Simulation summary

Formula & Symmetry & Theory & Remark & E$_{form}$ [eV/atom] \\
\hline
La2PbSnO6 & R-3 & BLYP & - & -2.46 \\
CuS$_{2}$SeSnY & Cc & r²SCAN & - & -1.19 \\
C$_{4}$CsN$_{4}$Rb$_{3}$ & Fmm2 & N12 & - & -0.25 \\
Pb2HgS2Se & P-3m1 & HSE & - & -0.38 \\
InSSe & P2$_{1}$/c & DFT-LDA & doubtful: it includes the strain energy of another functional's geometry & -0.41 \\
K2MgGeSe2S2 & C2 & r²SCAN & - & -1.19 \\
Au$_{2}$CaP$_{2}$Sr & Imm2 & MS-B86bl & - & -0.91 \\
AlGaTaTi & Pmmm & vdW-DF-cx & - & -0.33 \\
AsInS & P2$_{1}$/m & vdW-DF2 & doubtful: it relaxed to a cell whose proportions differ from the given one's by over 8% & -0.39 \\
Ba$_{3}$La & Cmmm & r²SCAN & - & 0.13 \\
AlAsGaN & R3m & HSE & doubtful: it includes the strain energy of another functional's geometry & -0.34 \\
NaMgAs & P-6m2 & HSE & - & -0.53 \\